## hexagonal Mn3Ge in P63/mmc, Zn substituting for Ge, 1 in 6
PET-OMat-S (machine-learned potential) results
substitution energy: 0.8 eV